Simulation summary

* beta-Si3N4 in P63/m, Ge on Si's site next to P on Si's site, charge 0, spin 1/2, about C1 symmetry, nucleus: Si with 4 N at 1.66 to 1.74 Å, 2.99 Å from the atom with the most spin: PBEsol on HSE06 geometries (remark: this charge is never the stable one; the isotropic part lacks core polarization) isotropic hyperfine interaction with the ²⁹Si nucleus -42.8 MHz, anisotropic ²⁹Si hyperfine constant b (A∥ = a + 2b) -3.86 MHz
* 4H-SiC in P63mc, hydrogen in an interstitial position neighboring vanadium incorporated on the silicon sublattice, 4H polytype, charge 0, spin 1, on the quasi-cubic site of Si, about Cs symmetry, nucleus: Si with 4 C at 1.84 to 1.89 Å, 3.12 Å from the atom with the most spin, mean of 2 alike: HSE (remark: the isotropic part lacks core polarization) isotropic hyperfine interaction with the ²⁹Si nucleus -6.03 MHz, anisotropic ²⁹Si hyperfine constant b (A∥ = a + 2b) -0.61 MHz
* diamond cubic Si, chromium in an interstitial position neighboring a substitutional tin dopant, charge +1, spin 5/2, about C2v symmetry, nucleus: Si with 4 Si at 2.34 to 2.36 Å, 4.54 Å from the atom with the most spin, mean of 4 alike: r2SCAN on HSE06 geometries (remark: the isotropic part lacks core polarization) isotropic hyperfine interaction with the ²⁹Si nucleus -3.17 MHz, anisotropic ²⁹Si hyperfine constant b (A∥ = a + 2b) -0.20 MHz
* alpha-quartz SiO2, hafnium incorporated on the silicon sublattice neighboring germanium incorporated on the silicon sublattice, charge -1, spin 1/2, about C1 symmetry, nucleus: Si with 4 O at 1.59 to 1.64 Å, 3.08 Å from the atom with the most spin: r2SCAN on HSE06 geometries (remark: a lower, rearranged state exists; the isotropic part lacks core polarization) isotropic hyperfine interaction with the ²⁹Si nucleus -19.2 MHz, anisotropic ²⁹Si hyperfine constant b (A∥ = a + 2b) -2.26 MHz